Simulation summary

Q: What does a collision-limit estimate on r²SCAN-D4//PBE0-D3(BJ) give for the gas-phase reaction ZnH(OEt) → Zn(OEt) + H (remark: not checked against measurements)?
A: The maximum possible log10 k∞ at 200 °C, k∞ in s⁻¹ is -20.1, the maximum possible log10 k∞ at 300 °C, k∞ in s⁻¹ is -13.7 and the maximum possible log10 k∞ at 400 °C, k∞ in s⁻¹ is -9.2.

Task: estimate the HISS result for N_O in amorphous In-Ga-Zn-O (In:Ga:Zn = 2:1:3) (on the O site with neighbors In (2.10 Å), In (2.10 Å), Zn (2.17 Å) and In (2.26 Å) in the pristine host) (remark: a learned potential made the glass; not checked against measurements, and a related check on crystals missed; one site in one model).
Answer: (+/−) CTL below the CBM 0.85 eV and (+/−) CTL above the VBM 2.34 eV

Task: estimate the rev-vdW-DF2 result for solid C9H27B3N6 (SMILES CN(C)B1N(C)B(N(C)C)N(C)B(N(C)C)N1C) (molecular crystal, space group P-1, 2 formula units per primitive cell).
Answer: average length of the B–N bonds 1.451 Å, min. intermol. H-H dist. 2.00 Å, nearest B–H distance between neighboring molecules 2.79 Å and nearest C–B distance between neighboring molecules 3.54 Å

Q: What does a mean-field microkinetic model on optB88-vdW//rev-vdW-DF2 (worse than guessing on published processes) give for thermal ALD of Al3Ti on Al-terminated Al3Ti(110) from Ti(N(CH3)2)2Cl2, then AlI3, then H2 (doses: 10 Pa for 2 s then 100 Pa for 10 s then 100 Pa for 10 s, with 5 s purges) (remark: this model missed its lab check; growth from the precursor alone may be false; the model has no sink for the precursor's carbon, so any that stays limits growth; saturation is unsure, as dense layers rebuild the surface; etching, with solid TiC favoured; that may be false, as this functional puts deposition too far uphill; the amount may depend on the film's assumed reach)?
A: The net Al gain per ALD cycle at a substrate temperature of 300 °C is -7.7 atoms/nm² and the net Ti gain per ALD cycle at a substrate temperature of 300 °C is -2.6 atoms/nm².

Task: estimate the ωB97M-V//PBE0-D3(BJ) result for the gas-phase reaction Hf(GeH3)Cl3 → HfCl3 + GeH3 (remark: not checked against measurements).
Answer: bond strength as the dissociation enthalpy at T = 298 K 247.2 kJ mol⁻¹, ΔG (298 K, 1 bar) 201 kJ mol⁻¹, ΔG (500 K, 1 bar) 168 kJ mol⁻¹ and ΔG (700 K, 1 bar) 135 kJ mol⁻¹

Q: What does a collision-limit estimate on CCSD(T)//PBE0-D3(BJ) give for the gas-phase reaction [GaMe2(NH2)]2 → 2 GaMe2(NH2) (remark: not checked against measurements)?
A: The maximum possible log10 k∞ at 200 °C, k∞ in s⁻¹ is -0.2, the maximum possible log10 k∞ at 300 °C, k∞ in s⁻¹ is 3.4 and the maximum possible log10 k∞ at 400 °C, k∞ in s⁻¹ is 5.9.

Task: estimate the r2SCAN meta-GGA result for an O atom (bonded to 1 In and 3 Zn; 2.95 Å from the defect) at an O vacancy holding one H (charge +1; as H on metal; the missing O was bonded to 1 In and 3 Zn; nearest metals Zn at 1.7 Å, In at 2.1 Å, Zn at 2.2 Å, Zn at 2.5 Å and Zn at 3.1 Å) in amorphous ternary oxide containing indium and zinc in a mole ratio of 1 to 3 (remark: such values missed their lab check; a learned potential made the glass).
Answer: ¹⁷O C_Q 5.22 MHz and EFG asymmetry parameter η 0.77

Q: What does HSE06 on r²SCAN geometries give for an O atom (bonded to 1 Ga and 2 Zn; 2.81 Å from the defect) at an O vacancy holding one H (charge +1; as H on metal; the missing O was bonded to 1 In, 1 Ga and 2 Zn; nearest metals Ga at 1.9 Å, Zn at 2.3 Å, Zn at 2.4 Å, In at 2.5 Å and Zn at 3.2 Å) in InGaZnO4 in the amorphous state (remark: such values missed their lab check; a learned potential made the glass; the sign means little, as η is near 1)?
A: The ¹⁷O C_Q is -4.74 MHz.

Q: What does transition-state theory on optB88-vdW//r²SCAN+rVV10 give for the reaction Ru(chd)(CO)3 → RuC9H8O3(NH2)* (in which the surface's Si-N bond parts, with what it took from the surface in brackets; Ru(chd)(CO)3 = tricarbonyl(1,3-cyclohexadiene)ruthenium) at a full inhibitor layer of acetylacetone (enol) (bound by Hacac + NH2* → C5H7O2* + NH3; 3.4 per nm²) on a-Si3N4 surface bearing 4.3 NH2 groups and 4.3 NH groups per nm² (in-plane cell area 1.16 nm², pressure of the gas 10 Pa) (remark: not checked against measurements; from a constrained structure, not a true saddle; its edge-sharing tetrahedra may be unusually reactive; one patch of a glass that a learned potential made; the slab has a lower form; with estimated vibrations)?
A: The log10 of the first-order rate constant for reaction of the adsorbed species, in s⁻¹, at 250 °C is -32.1.

Task: estimate the transition-state theory on rev-vdW-DF2//r²SCAN+rVV10 result for the reaction O-H* + MoCl5 → O-MoCl4* + HCl at a full inhibitor layer of pyrrole (bound by pyrrole + OH* → C4H4N* + H2O; 2.7 per nm²), less one molecule per cell, on amorphous Al2O3 with 7.2 OH per nm² (1.11 nm² cell, gas at 10 Pa) (remark: not checked against measurements; an unconfirmed saddle; one patch of a glass that a learned potential made; the separated products may be too high; the slab has a lower form; with estimated vibrations).
Answer: log₁₀ of the net reaction rate per surface site (s⁻¹) at 250 °C, side reactions ignored 4.0, log₁₀ of the net reaction rate per surface site (s⁻¹) at 400 °C, side reactions ignored 3.7 and log₁₀ of the net reaction rate per surface site (s⁻¹) at 550 °C, side reactions ignored 3.0

Q: What does harmonic transition-state theory on r²SCAN+rVV10//rev-vdW-DF2 give for the reaction Mo(NH)F5* → MoF5* + NH* on Mo/N-terminated β-Mo2N(001) (remark: the same calculation in rev-vdW-DF2 missed its lab check on barriers; may include the slab's own magnetism)?
A: The log10 of the forward rate coefficient in s⁻¹ at 200 °C is 8.9, the log10 of the forward rate coefficient in s⁻¹ at 300 °C is 9.5, the log10 of the forward rate coefficient in s⁻¹ at 400 °C is 9.8 and the log10 of the reverse rate constant in s⁻¹ at 300 °C, per site at unit coverages is -8.1.

Task: estimate the r2SCAN meta-GGA result for C replacing O in the W(110) / a-HfO2 / W(110) stack with 6.2 O atoms per nm² in excess (N = 8.8×10¹³ cm⁻², 1.0 Å from the electrode's outermost plane at interface 1, site with 1 Hf and 2 W bonds) (remark: one site in one model; another form of the defect shifts it differently; only its sign was checked against measurements).
Answer: electron injection barrier shift (positive = EWF increase) -0.03 eV

Task: estimate the r2SCAN meta-GGA result for a C(Si)-F(O) pair in quartz (SiO2) in P3221 (in the q = -1 charge state).
Answer: QTAIM charge of a single Si atom 3.6 Å away from the defect centre 3.23 e, QTAIM charge of a single O atom 3.7 Å away from the defect centre -1.61 e, QTAIM charge of a single O atom 3.8 Å away from the defect centre -1.62 e, QTAIM charge of a single Si atom 3.9 Å away from the defect centre 3.23 e and QTAIM charge of a single Si atom 4.2 Å away from the defect centre 3.22 e

Task: estimate the RPBE-D3//r²SCAN+rVV10 result for Hf(NMe2)4 adsorbed on a free sheet of graphene (0.77 intact molecules per nm²) (remark: not checked against measurements).
Answer: adsorption energy (negative if bound) -0.67 eV

Task: estimate the LAK on r²SCAN geometries result for an O atom (bonded to 3 In and 1 Zn at 2.01 to 2.27 Å) in amorphous In-Zn oxide (In:Zn = 5:1) (defect-free, quenched sample 2) (remark: such values missed their lab check; a learned potential made the glass).
Answer: ¹⁷O C_Q 4.87 MHz

Q: What does rev-vdW-DF2 give for the HCOOH + Cl → HCOO + HCl reaction with all species adsorbed on Mo(321)?
A: The stretched O-H bond length in the TS geometry (bond breaking) is 1.33 Å, the d(H–Cl) at the transition state for the incipient bond is 1.48 Å, the ν_imag of the transition state (magnitude, slab frozen) is 394 cm⁻¹, the transition-state net Bader charge of the adsorbate is -0.78 e and the zero-point energy contribution to the forward activation barrier is -0.14 eV.

Task: estimate the r2SCAN meta-GGA result for cubic Ge in Fd-3m (under (111)[-1-12] shear, all other stress components relaxed) (remark: past the first instability in r2SCAN).
Answer: elastic strain energy per atom at a shear strain of 24.5% 200.4 meV/atom, elastic strain energy per atom at a shear strain of 26.2% 224.6 meV/atom and elastic strain energy per atom at a shear strain of 28% 248.2 meV/atom

Task: estimate the rev-vdW-DF2//r²SCAN+rVV10 result for the reaction Mg* + F* + Hacac(g) → Mg(acac)* + HF(g) at a top Mg atom (originally bonded to 5 F) on (110) facet of MgF2 (A = 1.58 nm² per surface cell) (remark: not checked against measurements).
Answer: ΔE_uptake of the ligand -0.22 eV

Task: estimate the harmonic transition-state theory on optB88-vdW//rev-vdW-DF2 result for the dissociation of adsorbed RuH(PF3)2 into adsorbed Ru(PF3)2 and H on Ru(0001) (remark: the same calculation in rev-vdW-DF2 missed its lab check on barriers; a bond is so stretched that an adsorbate may be little more than its pieces; a ligand is bound by another atom than usual).
Answer: log10 of the forward rate coefficient in s⁻¹ at 200 °C 10.0, log10 of the forward rate coefficient in s⁻¹ at 300 °C 10.5 and log10 of the forward rate coefficient in s⁻¹ at 400 °C 10.9

Task: estimate the ωB97M-V/C-PCM//B3LYP-D4 result for cleavage of the Si–O bond in Si(CH3)(OH)2-OH, a molecular model of low-k organosilicate glass, by aqueous H3PO4 (3 added explicit waters, c(etchant) = 1 mol/L, along the associative path) (remark: this method missed its lab check; the change with temperature is unreliable).
Answer: log₁₀(k_TST/s⁻¹) per bond (80 °C, [etchant] = 1 M) 0.6 and log₁₀(k_TST/s⁻¹) per bond (160 °C, [etchant] = 1 M) 0.9

Task: estimate the r²SCAN+rVV10 result for rutile TiO2 with 1 Zr for Ti in 8 formula units ((110) film clamped to the lattice of SnO2, space group Cm, the ideal rutile cell's axes a ≤ b) (remark: not checked against measurements; functionals give different space groups; for one orientation of the dopants; undoped rutile TiO2 comes out much too soft; includes local shifts around the defects).
Answer: site-averaged Ti polar displacement δa 0.021 Å, b component of the average Ti polar displacement 0.021 Å and average polar displacement of Ti along c 0.123 Å

Task: estimate the optB88-vdW//rev-vdW-DF2 result for dissociation of adsorbed RhH(PF3)3 into adsorbed Rh(PF3)3 and an adsorbed H atom on Si-terminated MnP-type RhSi(011) (axes b < a < c) (remark: this method puts whole depositions too far uphill).
Answer: reaction energy relative to isolated adsorbed species, without coadsorbate interactions -0.39 eV

Q: What does B2GP-PLYP-D3(BJ)//ωB97X-D3(BJ) give for the gas-phase dissociative electron attachment e⁻ + SnCl2(NH2)2 → SnCl2(NH2)⁻ + NH2 (remark: not checked against measurements)?
A: The thermochemical onset at 0 K is -0.43 eV.

Q: What does r2SCAN meta-GGA give for interstitial H in Hf in P63/mmc (most stable site, H next to 4 Hf)?
A: The net Bader charge of hydrogen is -0.91 e and the H Bader volume is 6.2 Å3.